[rev-vdW-DF2] α-cristobalite SiO2(101) with 4.9 single silanols per nm², band of the bend of CH bonded to two C and Ru (the 2nd highest in wavenumber of 5 such; one mode per cell) at the reacting site before the step O-Ru(C5H5)* + H2O → O-Ru(OH)* + CpH (earlier: RuCp2 binds at O-H and loses Cp as CpH), 1.6 nm² cell (remark: such values missed their lab check in r2SCAN+rVV10): harmonic wavenumber = 1223 cm-1
[r²SCAN+rVV10] hydroxylated α-Al2O3(0001) slab bearing 15.3 bridging OH per square nanometer of surface, gain peak (mostly the O-H stretch of hydrogen-bonded OH bonded to two Al and Hf; the lower in wavenumber of 2 such) in the infrared difference spectrum (after less before, reacting groups only, field normal to the surface, 20 cm-1 line width) of the step O-H* + HfBr4 → O-HfBr3* + HBr, 1.4 nm² cell (remark: such values missed their lab check in r2SCAN+rVV10; the product may have lower forms): harmonic wavenumber = 3354 cm-1
[GGA-PBEsol] amorphous InGaZnO4 with 6.9 OH/nm², band of the O-H stretch of weakly hydrogen-bonded OH bonded to two Zn (one mode per cell) at the reacting site before the step O-SiH3* + H2O → O-SiH2(OH)* + H2 (earlier: SiH3(NiPr2) binds at O-H and loses NiPr2 as HNiPr2), 1.2 nm² cell (remark: such values missed their lab check in r2SCAN+rVV10; one small patch, and a learned potential made the glass): harmonic wavenumber = 3486 cm-1
[r2SCAN meta-GGA] bixbyite In2O3 (space group Ia-3), Zr on In's site next to interstitial O, charge -1, C1 symmetry, local vibrational mode: the highest of 5 (remark: its lab check passed, but had no case like this): harmonic wavenumber = 732 cm-1, harmonic wavenumber (80-site cell, one k-point) = 753 cm-1, harmonic wavenumber (¹⁸O in place of ¹⁶O at the defect's O) = 720 cm-1, harmonic wavenumber (¹⁸O in place of ¹⁶O at an O 2.50 Å from the defect's O) = 722 cm-1
[HSE06 at r²SCAN's lattice] tetragonal SrTiO3 (space group I4/mcm), vacancy of Sr next to interstitial H, charge -1, Cs symmetry, local vibrational mode: the highest of 2, mainly a stretch of O-H (remark: the perfect host has unstable modes in r2SCAN): harmonic wavenumber = 3791 cm-1
[PBEsol at r²SCAN's lattice] wurtzite GaN (space group P63mc), As on N's site next to P on N's site, charge +1, C1 symmetry, local vibrational mode: the highest of 3, in a phonon gap (remark: its lab check passed, but had no case like this): harmonic wavenumber = 464 cm-1
[r²SCAN+rVV10] bare Mo(110), loss peak (mostly the antisymmetric stretch of H bonded to Mo and Si) in the infrared difference spectrum (after less before, reacting groups only, field normal to the surface, 20 cm-1 line width) of the step SiH2* → SiH* + H* (earlier: SiH4 dissociates at its bond to H, then the fragment gives H to the face), 1.1 nm² cell (remark: such values missed their lab check in r2SCAN+rVV10; the product may have lower forms): harmonic wavenumber = 1046 cm-1
[rev-vdW-DF2] bare Al(111), band of the torsion of CH3 bonded to N (one mode per cell) at the reacting site after the step SiMe3* → SiMe2* + Me* (earlier: SiMe3(NMe2) dissociates at its bond to NMe2), 1.1 nm² cell (remark: such values missed their lab check in r2SCAN+rVV10; the product may have lower forms): harmonic wavenumber = 296 cm-1
[r2SCAN meta-GGA] alpha-quartz GeO2 (space group P3121), nitrogen incorporated on the oxygen sublattice adjacent to nitrogen incorporated on the oxygen sublattice, charge +1, C1 symmetry, local vibrational mode: the highest of 5, mainly a stretch of N-N (remark: its lab check passed, but had no case like this): harmonic wavenumber = 1146 cm-1, harmonic wavenumber (¹⁵N in place of ¹⁴N at both of the defect's N) = 1108 cm-1
[PBEsol at r²SCAN's lattice] polar orthorhombic HfO2 (space group Pca21), silicon incorporated on the hafnium sublattice adjacent to a native oxygen interstitial, charge +1, C1 symmetry, local vibrational mode: the only one, mainly a stretch of O-O (remark: its lab check passed, but had no case like this): harmonic wavenumber = 1058 cm-1
[HSE06 at r²SCAN's lattice] zinc-blende Si0.5Ge0.5, oxygen interstitial adjacent to an oxygen interstitial, an ordered alloy, charge 0, Cs symmetry, local vibrational mode: the highest of 7, mainly a stretch of Si-O: harmonic wavenumber (64-site cell, one k-point) = 987 cm-1
[GGA-PBEsol] β-Si3N4(0001) with 6.0 NH2/nm² and 6.0 NH/nm², band of the Si-N stretch of NH2 bonded to Hf and Si (4 modes per cell) at the reacting site after the step N-HfCl3* + NH3 → N-HfCl2(NH2)* + HCl (earlier: HfCl4 binds at N-H and loses Cl as HCl), 1.5 nm² cell (remark: such values missed their lab check in r2SCAN+rVV10; the product may have lower forms; less sure, as it couples to atoms that were held): harmonic wavenumber (intensity-weighted mean) = 780 cm-1
[r²SCAN+rVV10] cubic (zinc-blende) ZnS(110) with H2S adsorbed two-thirds molecularly and one-third dissociatively as SH and H, at one molecule per surface Zn site, gain peak (mostly the S-H stretch of weakly hydrogen-bonded SH2 bonded to Zn; the higher in wavenumber of 2 such) in the infrared difference spectrum (after less before, reacting groups only, field normal to the surface, 20 cm-1 line width) of the step S-H* + MoO2Cl2 → S-MoO2Cl* + HCl, 1.2 nm² cell (remark: the product may have lower forms): harmonic wavenumber = 2486 cm-1
[HSE06-D3(BJ)] uncovered MgO(100), band of the umbrella of CH3 bonded to N (mixed with the antisymmetric deformation of CH3 bonded to Si; 2 modes per cell) at the reacting site after the step SiMe3(NMe2) → SiMe3* + NMe2*, 1.4 nm² cell (remark: such values missed their lab check in r2SCAN+rVV10; the product may have lower forms): harmonic wavenumber (intensity-weighted mean) = 1431 cm-1
[r2SCAN meta-GGA] zinc-blende InP (space group F-43m), S on P's site next to interstitial H, charge 0, C3v symmetry, local vibrational mode: the highest of 4 found about its light atoms, mainly a stretch of In-H (remark: the structure may be metastable in r2SCAN; rough, as the stretch pulls hard on its neighbours): harmonic wavenumber = 1335 cm-1, harmonic wavenumber (64-site cell, one k-point) = 1333 cm-1, harmonic wavenumber (D in place of the defect's H) = 947 cm-1
[GGA-PBEsol] bare (111)-oriented Rh, band of the C-O stretch of CO bonded to Ni and Rh (2 modes per cell) at the reacting site after the step Ni(CO)4 → Ni(CO)3* + CO*, 1.0 nm² cell (remark: such values missed their lab check in r2SCAN+rVV10; the product may have lower forms): harmonic wavenumber (intensity-weighted mean) = 1879 cm-1
[r2SCAN meta-GGA] Ge-I, boron on a lattice site adjacent to phosphorus on a lattice site, at the measured lattice, charge 0, C3v symmetry, local vibrational mode: the 2nd highest of 4, mainly a stretch of P-B: harmonic wavenumber = 501 cm-1, harmonic wavenumber (64-site cell, one k-point) = 490 cm-1, harmonic wavenumber (¹⁰B in place of ¹¹B at the defect's B) = 522 cm-1
[r²SCAN+rVV10] bare (111)-oriented Ir, band of the in-plane vibration of H bonded to three Ir (the higher in wavenumber of 2 such; one mode per cell) at the reacting site after the step Ru(EtCp)2 → C14H17Ru* + H* (Ru(EtCp)2 dissociates at a C-H bond of an ethyl's CH3), 1.0 nm² cell (remark: such values missed their lab check in r2SCAN+rVV10; the product may have lower forms): harmonic wavenumber = 725 cm-1, harmonic wavenumber with D in place of H = 513 cm-1
[RPBE at r²SCAN's lattice] A-type La2O3, hydrogen interstitial adjacent to a hydrogen interstitial, charge 0, C2h symmetry, local vibrational mode: the highest of 4, mainly a stretch of H-H: harmonic wavenumber = 4163 cm-1
[RPBE at r²SCAN's lattice] 2H-AlN, carbon incorporated on the aluminum sublattice, charge +2, Cs symmetry, local vibrational mode: the highest of 3: harmonic wavenumber = 1088 cm-1
[r²SCAN+rVV10] bare (0001)-oriented Ru, band of the symmetric C-H stretch of CH3 bonded to N (mixed with the symmetric C-H stretch of CH2 bonded to N and Ru; one mode per cell) at the reacting site after the step NMe2* → MeN=CH2* + H* (earlier: NMe2 is adsorbed alone), 1.0 nm² cell (remark: such values missed their lab check in r2SCAN+rVV10; the product may have lower forms): harmonic wavenumber = 2933 cm-1, anharmonic wavenumber (Morse estimate) = 2798 cm-1, harmonic wavenumber with D in place of H = 2106 cm-1
[HSE06 at r²SCAN's lattice] c-BN, hydrogen interstitial adjacent to a hydrogen interstitial, charge 0, C3v symmetry, local vibrational mode: the highest of 3, mainly a stretch of N-H: harmonic wavenumber = 3935 cm-1
[r2SCAN meta-GGA] α-SnO (space group P4/nmm), interstitial H next to interstitial H, charge +2, C1 symmetry, local vibrational mode: the highest of 6, mainly a stretch of O-H (remark: the structure may be metastable in r2SCAN): harmonic wavenumber = 3384 cm-1, harmonic wavenumber (D in place of H at both of the defect's H) = 2465 cm-1, harmonic wavenumber (¹⁸O in place of ¹⁶O at an O 0.98 Å from the defect's H) = 3373 cm-1
[r2SCAN meta-GGA] ZB GaAs, boron incorporated on the gallium sublattice adjacent to magnesium incorporated on the gallium sublattice, charge -1, Cs symmetry, local vibrational mode: the 3rd highest of 6: harmonic wavenumber = 470 cm-1, harmonic wavenumber (64-site cell, one k-point) = 461 cm-1, harmonic wavenumber (¹⁰B in place of ¹¹B at the defect's B) = 491 cm-1